{"formula": "rhombohedral Ca3FeRhO6", "sg": "R-3c, rhombohedral", "xc": "r2SCAN+U", "mean electron mass [m_e]": 20.00}
{"formula": "orthorhombic Fe2NiZnN", "sg": "Cmmm, orthorhombic", "xc": "DFT-r2SCAN", "remark": "metallic, and in good metals electrons carry most of the heat", "bulk over shear modulus": 2.25, "longitudinal sound speed [km/s]": 6.15, "transverse sound speed [km/s]": 3.25, "mean sound speed [km/s]": 3.63, "Debye temperature [K]": 488, "minimum lattice thermal conductivity [W/(m K)]": 1.4}
{"formula": "rhombohedral NiMn3O8", "sg": "R-3m, rhombohedral", "xc": "r2SCAN+U", "largest spin moment within a sphere [μB]": 2.69}
{"formula": "YFeC", "sg": "Imma", "xc": "DFT-r2SCAN", "interband ε2 (3 eV)": 10, "interband ε2 (5 eV)": 7.6}
{"formula": "Rb4Ce3TbS8", "sg": "R-3m", "xc": "r2SCAN+rVV10 shifted to the HSE06 gap", "refractive index at long wavelengths": 2.01, "electronic permittivity": 4.02, "refractive index at 589 nm": 2.06, "birefringence at long wavelengths": 0.090, "birefringence at 589 nm": 0.106, "Abbe number": 22}
{"formula": "orthorhombic Ca2PtSn3", "sg": "Fmmm, orthorhombic", "xc": "DFT-r2SCAN", "states at the Fermi level [per eV per atom]": 0.36}
{"formula": "tetragonal Ni4Pt5Ag", "sg": "P4/mmm, tetragonal", "xc": "DFT-r2SCAN", "nearest neighbours (Ni–Pt) [Å]": 2.59, "nearest neighbours (Ag–Ag) [Å]": 2.73}
{"formula": "Ti2ON2", "sg": "P1", "xc": "DFT-r2SCAN", "electron mass (at 10° from the normal to the ab plane) [m_e]": 0.87, "electron mass (at 17° from b) [m_e]": 0.97, "electron mass (at 5° from a) [m_e]": 1.1}
{"formula": "orthorhombic Nb2VRu3", "sg": "Pmma, orthorhombic", "xc": "DFT-r2SCAN", "volume [Å³/atom]": 15.0}
{"formula": "tetragonal Y2MgAl2", "sg": "P4/mbm, tetragonal", "xc": "DFT-r2SCAN", "absorption of a small sphere in water (400 to 700 nm) [μm²/μm³]": 23, "absorption of a small sphere in water (700 to 1350 nm) [μm²/μm³]": 7.8}
{"formula": "orthorhombic ordered Cs1.5Na0.5Re3C3N3S4", "sg": "Pmna, orthorhombic", "xc": "DFT-r2SCAN", "energy of formation [eV/atom]": -0.55}
{"formula": "tetragonal La4Rh2Pd", "sg": "I-42d, tetragonal", "xc": "DFT-r2SCAN", "permittivity at 633 nm (ε1)": 0.20, "permittivity at 633 nm (ε2)": 19}